1. interstitial H near the interface of nitrided SiO2 on the polar faces of 4H-SiC, 4.9 Å into the 4H-SiC from interface 1, the Si face, (0001), of 4H-SiC against nitrided SiO2, bonded to 1 C + 1 Si at charge +1, bonded to 2 Si at charge -1: HISS (remark: one site in one model; its depth differs with its charge; the same calculation in HSE06 missed its lab check) +1/-1 trap level above the valence band edge of 4H-SiC 2.32 eV
2. Hf6NiSb2 (P-62m), r2SCAN structure: r2SCAN + SOC average carrier speed at the Fermi level 4.08 ×10⁵ m/s
3. [Sb(OH)4]⁻ in aqueous solution, seesaw, singlet: ωB97M-V/SMD//B3LYP-D4 with no outer waters WBI_min(Sb–OH) 0.46, highest WBI among the Sb–OH bonds 0.63
4. a-Si3N4 with 4.3 NH2/nm² and 4.3 NH/nm², reaction NH2* + aniline → NHPh* + NH3, 1.16 nm² cell, gas at 10 Pa: transition-state theory on HSE06-D3(BJ)//r2SCAN+rVV10 (remark: not checked against measurements; its edge-sharing tetrahedra may be unusually reactive; one patch of a glass that a learned potential made; the slab has a lower form; with estimated vibrations) Arrhenius activation energy for desorption of the gaseous product at 250 °C 0.49 eV, log10(k_des/s⁻¹) of the gaseous product at 250 °C 11.7
5. gas-phase dissociative ionization e⁻ + Ru(allyl)2(cod) → Ru(allyl)2⁺ + cod + 2 e⁻, cod: 1,5-cyclooctadiene: ωB97M-V//ωB97X-D3(BJ) (remark: not checked against measurements) thermodynamic energy threshold E_thr at 0 K 8.80 eV
6. nitrogen substituted on the oxygen site at the 180° domain wall on (010) in ferroelectric Pca2_1 Hf0.5Zr0.5O2, with the tetragonal pattern kept and the polar layers in register, cations ordered in planes that alternate along c, at -2% biaxial strain across the polar axis, charge -1, defect at (0.25, 0.75, 0.25) of the non-polar parent's cell, 3-fold O site, one defect per 53 Å² of wall, wall moving with oxygen staying in its cation tetrahedron: LDA on r2SCAN+rVV10 geometries (remark: not checked against measurements; the periodic cell distorts the wall's potential step; a lower state, in which the wall leaves or distant rows reverse, isn't counted; corrected for a drift in the clean cell's energy; no true barrier, as the top lies below an end in this method; uncorrected for its images' field, which can attract the wall) energy barrier for the domain wall to step through the defect in the easier direction -0.015 eV, harder-direction activation barrier for a domain-wall step across the defect 0.325 eV
7. hexagonal La2O3 (P-3m1), Nb on La's site: DD-RSH-CAM (remark: a further charge may be stable) q_max (stable charge states) 2 e, lowest value of q among the stable charge states -2 e
8. oxygen interstitial (O_i) in low-density amorphous InGaZnO4, density 4.75 g/cc, at a site where it rests at charge 0 as a peroxide ion, with O bonded to Ga at 1.94 Å, Zn at 2.21 Å, and O bonded to Ga at 2.05 Å, In at 2.21 Å, Fermi level at the conduction band minimum, against ½O2: HSE06 (relaxed in HSE06) (remark: a learned potential made the glass; not checked against measurements, and a related check on crystals missed; one site in one model) E_f (q = 0) 0.80 eV